Calculated properties

formula  space group  theory  remark  result  expt.
cubic gallium arsenide (111)B/rhombohedral alumina(0001) interface  -  r²SCAN+rVV10 with HSE06 band edges  -  barrier height for holes going from GaAs to Al₂O₃ 3.10 eV; barrier height for electrons going from Al₂O₃ to GaAs -3.79 eV  the interface of GaAs with Al2O3: valence band offset 3.67 eV (GaAs's edge is the higher, film, HR-XPS core-level), conduction band offset 2.09 eV (Al2O3's edge is the higher, (100) face, ALD film on S-passivated n-GaAs, XPS and energy loss)
Fe(110) on Ta2C(01−11) (anti-CdI2 structure)  -  r²SCAN+rVV10  -  work of separation 4.17 J m-2; work of adhesion (limited to the metal's work of cohesion) 4.17 J m-2; Young's contact angle 62.0 °; film–substrate separation 2.05 angstrom  -
hexagonal ruthenium(101̄0) on a monoclinic Ni₃Sn₄(100) substrate  -  r²SCAN+rVV10  -  work of separation 3.75 J m-2; minimum atom–atom distance between film and substrate 2.31 angstrom; work function difference (Ru minus Ni₃Sn₄) 0.486 eV  -
F-43m GaAs(110) on Fd-3m ZnAl2S4(110)  -  r²SCAN+rVV10  -  work of separation 0.569 J m-2; minimum atom–atom distance between film and substrate 2.38 angstrom; interface dipole 0.0715 eV  -
tetragonal bismuth oxybromide (001) on a PbFCl-type lanthanum fluorosulfide (001) substrate, fit 3  -  r²SCAN+rVV10  -  work of separation 0.217 J m-2; minimum atom–atom distance between film and substrate 3.47 angstrom; interface dipole -0.186 eV  -
antimonene monolayer/nickel ditelluride interface  -  r²SCAN+rVV10 with HSE06 band edges  this method failed a lab check: a barrier's change between two contacts, against spectra  n-type SBH 0.834 eV; p-type SBH 0.635 eV  -
Hf₃CaRb₂O₈  R3̄m, no. 166  r²SCAN  -  heat of formation -3.23 eV per atom  -
Fm-3m PbS(100) on I4/mmm Ba2ZnN2(001), fit 2  -  r²SCAN+rVV10 with HSE06 band edges  -  barrier height for holes going from PbS to Ba₂ZnN₂ -0.814 eV; barrier height for electrons going from Ba₂ZnN₂ to PbS -1.55 eV  -